First-principles data

Crystal	Space group	Functional	Formation energy [eV per atom]
Mn2AlN	P63/mmc	r2SCAN	-0.44